wurtzite ZnO doped with 33.3% Mg on the cation sites, fully relaxed Zn₃₂Mg₁₆O₄₈ supercell, one special quasi-random structure | r2SCAN+rVV10 | mean Bader charge of Zn: 1.28 e | mean Bader charge of Mg: 1.73 e | mean Bader charge of O: -1.43 e
O-deficient, Zn-doped monoclinic Hf₀.₅Zr₀.₅O₂ (P21/c), 3.12% of cation sites holding Zn and 1.56% of O sites empty for charge neutrality, fully relaxed Zr₁₆Hf₁₅ZnO₆₃ supercell, one special quasi-random structure | r2SCAN+rVV10 | mean Bader charge of Zn: 1.37 e | mean Bader charge of Hf: 2.72 e | mean Bader charge of Zr: 2.68 e | mean Bader charge of O: -1.35 e
rs-ZnO with 8.33 cation% Be, fully relaxed Zn₄₄Be₄O₄₈ supercell, one special quasi-random structure | r2SCAN+rVV10 | mean Bader charge of Zn: 1.34 e | mean Bader charge of Be: 1.76 e | mean Bader charge of O: -1.37 e
rock salt ZnO with uncompensated vacancies on 2.08% of the O sites, no external stress, supercell composition Zn₄₈O₄₇ | r2SCAN+rVV10 | mean Bader charge of Zn: 1.31 e | mean Bader charge of O: -1.33 e
rock salt ZnO with Li on 25% of the cation sites and Sc on 25% of the cation sites, stress-free, one quasi-random Zn24Li12Sc12O48 cell | r2SCAN+rVV10 | mean Bader charge of Zn: 1.32 e | mean Bader charge of Sc: 2.06 e | mean Bader charge of Li: 0.90 e | mean Bader charge of O: -1.40 e
layered hexagonal (held flat) ZnO with uncompensated vacancies on 6.25% of the O sites, stress-free, Zn48O45 cell | r2SCAN+rVV10 | mean Bader charge of Zn: 1.23 e | mean Bader charge of O: -1.31 e
O-deficient, Zn-doped monoclinic Hf₀.₅Zr₀.₅O₂ (P21/c), 3.12% of cation sites holding Zn and 1.56% of O sites empty for charge neutrality, in-plane lattice fixed to the polar phase's (001) plane at -2% biaxial strain, most stable orientation of this phase, one Zr₁₆Hf₁₅ZnO₆₃ special quasirandom structure | r2SCAN+rVV10 | mean Bader charge of Zn: 1.37 e | mean Bader charge of Hf: 2.71 e | mean Bader charge of Zr: 2.67 e | mean Bader charge of O: -1.35 e
wurtzite ZnO doped with 33.3% Mg on the cation sites, (0001) epitaxial film, -3% biaxial strain, alloy modeled by one Zn₃₂Mg₁₆O₄₈ SQS | r2SCAN+rVV10 | mean Bader charge of Zn: 1.27 e | mean Bader charge of Mg: 1.73 e | mean Bader charge of O: -1.43 e
layered hexagonal (held flat) ZnO with Be on 50% of the cation sites, stress-free, one quasi-random Zn24Be24O48 cell | r2SCAN+rVV10 | mean Bader charge of Zn: 1.31 e | mean Bader charge of Be: 1.76 e | mean Bader charge of O: -1.54 e
wurtzite ZnO with Mg on 25% of the cation sites, with the dopants filling whole columns along c, stress-free, Zn36Mg12O48 cell | r2SCAN+rVV10 | mean Bader charge of Zn: 1.28 e | mean Bader charge of Mg: 1.74 e | mean Bader charge of O: -1.39 e
wurtzite ZnO doped with 8.33% Be on the cation sites, (0001) epitaxial film, -3% biaxial strain, alloy modeled by one Zn₄₄Be₄O₄₈ SQS | r2SCAN+rVV10 | mean Bader charge of Zn: 1.29 e | mean Bader charge of Be: 1.76 e | mean Bader charge of O: -1.33 e